Simulation summary

compound & space group & system & theory & remark & result \\
\hline
ScHfAl₄ & F4̄3m, #216 & neutral Hf vacancy defect, 48-atom cell, from the pure elements & AM05 & doubtful: it includes the strain energy of another functional's geometry & formation energy E_f 2.86 eV \\
Y₂MnS₄ & I4₁/amd, #141 & La dopant on an Y site, 1 in 8 & hybrid DFT (HSE06) & - & calculated widest band gap in the vicinity of the Fermi level 2.180 eV; calculated energy gap between occupied and unoccupied states 2.180 eV; net spin magnetisation per cell 20 Bohr magnetons; largest on-site spin moment 4.550 Bohr magnetons \\
RhF₃ & Fd3̄m, #227 & neutral F vacancy defect, 32-atom cell & DFT (r2SCAN) & - & net spin magnetisation per cell 1 Bohr magnetons; largest on-site spin moment 0.329 Bohr magnetons \\
Ca₂Ir₄ZnP₃ & P4̄m2, #115 & neutral Ca self-interstitial, 30-atom cell, from the pure elements & SevenNet-l3i5 (machine-learned potential) & - & formation energy E_f 2.77 eV \\
ordered AuN₂Te₀.₅Se₀.₅ & P1, #1 & - & GW (G0W0 from HSE06) & - & calculated band-gap energy 2.37 eV \\
ferberite (FeWO4) & P2/c & (001) surface, 7.4 Å film & hybrid DFT (HSE06) & - & calculated band-gap energy 2.19 eV \\
Zn₄InPbSi₂As₈ & Amm2, #38 & - & DFT (PBEsol) & - & formation energy per atom -0.09 eV per atom \\
Ga5AlNP5 & Pm & neutral P-on-Ga antisite (site 1 of 5), 24-atom cell & hybrid DFT (HSE06) & - & calculated widest band gap in the vicinity of the Fermi level 0.436 eV; calculated energy gap between occupied and unoccupied states 0.254 eV \\